Calculated properties

Formula & Space group & System & Functional & Remark & Result \\
\hline
NbAs2 & C2/m & (100) surface, 8.1 Å film & LDA & - & D(E) averaged from about 0.2 eV below to about 0.2 eV above E_F 0.475 states/eV per atom \\
CGe3 & P63mc, hexagonal & - & GGA-PBE & - & D(E) averaged from about 0.2 eV below to about 0.2 eV above E_F 0.179 states/eV per atom \\
CuO2Sn & P4mm, tetragonal & two-dimensional structure, 3-layer & rev-vdW-DF2 & doubtful & D(E) averaged from about 0.2 eV below to about 0.2 eV above E_F 0.298 states/eV per atom \\
N4PSc5(001) & I4/m, tetragonal & slab thickness = 9.5 Å & GGA-PBE & doubtful & D(E) averaged from about 0.2 eV below to about 0.2 eV above E_F 0.022 states/eV per atom \\
NiAs2 & - & (111) film, about 10 Å thick, with Sb for the outermost As & GGA-PBEsol & - & D(E) averaged from about 0.2 eV below to about 0.2 eV above E_F 0.639 states/eV per atom \\
AuInSn2 & P4/mmm & (110) surface, 9.7 Å film & GGA-PBE & doubtful & D(E) averaged from about 0.2 eV below to about 0.2 eV above E_F 0.445 states/eV per atom \\
L10 NiCu & P4/mmm & - & LDA & doubtful & D(E) averaged from about 0.2 eV below to about 0.2 eV above E_F 1.223 states/eV per atom \\
TaWGeSi3 & Amm2 & (010) surface, 9.2 Å film & GGA-PBEsol & - & D(E) averaged from about 0.2 eV below to about 0.2 eV above E_F 0.553 states/eV per atom \\
CrN2Ti & P4/mmm, tetragonal & - & GGA-PBE & - & D(E) averaged from about 0.2 eV below to about 0.2 eV above E_F 0.310 states/eV per atom; mean Fermi speed 5.824 10⁵ m/s; spin polarization near the Fermi level -18.58 %; largest local spin magnetic moment μ_spin 2.538 μ_B \\
AlCu(110) & P4/mmm, tetragonal & slab thickness = 11.8 Å & GGA-PBE & - & D(E) averaged from about 0.2 eV below to about 0.2 eV above E_F 0.340 states/eV per atom \\
CoTi(110) & Pm-3m, cubic & slab thickness = 6.2 Å & r²SCAN & doubtful & D(E) averaged from about 0.2 eV below to about 0.2 eV above E_F 0.663 states/eV per atom \\
Si2TaTi(100) & Immm, orthorhombic & slab thickness = 3.5 Å & GGA-PBE & - & D(E) averaged from about 0.2 eV below to about 0.2 eV above E_F 0.883 states/eV per atom \\
CGeSn2(10-10) & P63mc, hexagonal & slab thickness = 13.5 Å & GGA-PBE & doubtful & D(E) averaged from about 0.2 eV below to about 0.2 eV above E_F 0.477 states/eV per atom \\
Mo & Im-3m, cubic & - & GGA-PBE & - & D(E) averaged from about 0.2 eV below to about 0.2 eV above E_F 0.632 states/eV per atom; mean Fermi speed 7.824 10⁵ m/s \\
TiMoC2 & R-3m & (11-20) surface, 4.5 Å film & LDA & - & D(E) averaged from about 0.2 eV below to about 0.2 eV above E_F 0.444 states/eV per atom \\
fcc Pd & - & - & GGA-PBEsol & - & D(E) averaged from about 0.2 eV below to about 0.2 eV above E_F 2.246 states/eV per atom; mean Fermi speed 2.773 10⁵ m/s \\
CoGePd & P4/nmm, tetragonal & - & GGA-PBEsol & - & D(E) averaged from about 0.2 eV below to about 0.2 eV above E_F 0.972 states/eV per atom; spin polarization near the Fermi level -57.92 %; largest local spin magnetic moment μ_spin 0.513 μ_B \\
B2 RuAl & Pm-3m & - & revPBE & - & D(E) averaged from about 0.2 eV below to about 0.2 eV above E_F 0.801 states/eV per atom; mean Fermi speed 5.509 10⁵ m/s \\
Ge2Ru2Th(100) & I4/mmm, tetragonal & slab thickness = 6.4 Å & r²SCAN+D3(BJ)+SOC & - & D(E) averaged from about 0.2 eV below to about 0.2 eV above E_F 0.791 states/eV per atom \\
MoNi & - & (001)-oriented film, film thickness ca. 11 Å, Miller indices {001} in the underlying tetragonal lattice, Nb substitution at the outermost Mo positions & WC & - & D(E) averaged from about 0.2 eV below to about 0.2 eV above E_F 1.196 states/eV per atom; largest local spin magnetic moment μ_spin 0.000 μ_B \\
Fe2NiRu(110) & P4/mmm, tetragonal & slab thickness = 6.3 Å & GGA-PBE & - & D(E) averaged from about 0.2 eV below to about 0.2 eV above E_F 1.533 states/eV per atom; spin polarization near the Fermi level -9.66 %; largest local spin magnetic moment μ_spin 2.987 μ_B \\
C3Ta2V(110) & I4/mmm, tetragonal & slab thickness = 6.5 Å & GGA-PBEsol & doubtful: the k-mesh, or the interpolation on it, may be too coarse & D(E) averaged from about 0.2 eV below to about 0.2 eV above E_F 0.527 states/eV per atom \\
Pt2SSe2Te & P3m1, trigonal & - & LDA & - & D(E) averaged from about 0.2 eV below to about 0.2 eV above E_F 0.320 states/eV per atom \\
RuIr & Pmmn & (001) surface, 19.0 Å film & GGA-PBE & - & D(E) averaged from about 0.2 eV below to about 0.2 eV above E_F 1.219 states/eV per atom \\